AgLaTiO4 (space group I4mm) by HSEsol => theoretical bandgap 3.03 eV